With r2SCAN+rVV10, we obtain for Fm-3m TaC(100)/Fm-3m Au(100) a work of separation of 2.01 J m⁻², a minimum interfacial distance of 2.27 Å and a contact potential difference V_CPD of -1.39 eV.
With r2SCAN+rVV10, we obtain for Fm-3m YSb(100)/Fm-3m LaMg3(110) a work of separation of 1.30 J m⁻², a minimum interfacial distance of 2.87 Å and a contact potential difference V_CPD of 0.418 eV.